Computed values

Compound & Space group & Functional & Highest polar LO phonon frequency [cm^-1] \\
\hline
sodium silicide (NaSi) & C2/c, no. 15 & r2SCAN meta-GGA & 504 \\
Zr3O3N2 & Cm & r2SCAN meta-GGA & 849 \\
winstanleyite (titanium tellurite) & - & r2SCAN meta-GGA & 804 \\
Zn2TiO4 & P4322 & r2SCAN meta-GGA & 720 \\
Sm2SCl4 & C2/c, no. 15 & r2SCAN meta-GGA & 328 \\
tetradymite-type Bi2Te2Se & R-3m, no. 166 & r²SCAN and r²SCAN+rVV10 & 158 \\
Al3CrO6 & Pc & r²SCAN+U and HSE06 & 866 \\
lanthanum arsenate (LaAsO4) & I41/a, no. 88 & r2SCAN meta-GGA & 882 \\
BaMn2P2 & I4/mmm, no. 139 & PBEsol+U & 313 \\
Ba3GaS4Cl & Pnma & r²SCAN and r²SCAN+rVV10 & 414 \\
Sr2LaTaO6 & P21/c, no. 14 & r2SCAN meta-GGA & 666 \\
Gd7LuO12 & I212121 & r²SCAN and HSE06 & 600 \\
Ag(AsF6)2 & P-1, no. 2 & r²SCAN+rVV10 and HSE06 & 786 \\
CaAu2GeSe2S2 & C2 & r²SCAN and r²SCAN+rVV10 & 374 \\
SrFeRuO6 & P312, no. 149 & r²SCAN+U and HSE06 & 689 \\
CsLiF2 & C2/c & r2SCAN meta-GGA & 588 \\
Lu2Co(SO4)2(TeO3)2 & P-1, no. 2 & r²SCAN+U and HSE06 & 1216 \\
CaO3 & Aea2, no. 41 & r2SCAN meta-GGA & 928 \\
CaAgScSe3 & P21/m, no. 11 & r2SCAN meta-GGA & 272 \\
magnesium sesquicarbide (Mg2C3) & Pnnm, no. 58 & r2SCAN meta-GGA & 1853 \\
SrMn2(PO4)2 & P-1 & r²SCAN+U and HSE06 & 1177 \\
MnSe2O5 & Pbcn, no. 60 & r²SCAN+U and HSE06 & 898 \\
LiBa4CuO4(CO3)2 & I-42m, no. 121 & r2SCAN meta-GGA & 1485 \\
BaBe2N2 & I4/mcm, no. 140 & r2SCAN meta-GGA & 1036 \\
ordered W0.75Mo0.25Se0.5S1.5 & P3m1, no. 156 & r²SCAN and r²SCAN+rVV10 & 468 \\
MoOF4 & P21/c & r²SCAN and r²SCAN+rVV10 & 1092 \\
BaCe2O4 & Pnma, no. 62 & r²SCAN+U and HSE06 & 555 \\
Ba4Nb2WO12 & R3m, no. 160 & r2SCAN meta-GGA & 877 \\
Sr2WN3 & P-1, no. 2 & r2SCAN meta-GGA & 912 \\
Ga4GeSb2Te & I-42m, no. 121 & r²SCAN and r²SCAN+rVV10 & 278 \\
Y3CrO6 & R-3, no. 148 & r²SCAN+U and HSE06 & 667 \\
Y2CoF8 & C2/m, no. 12 & r²SCAN+U and HSE06 & 653 \\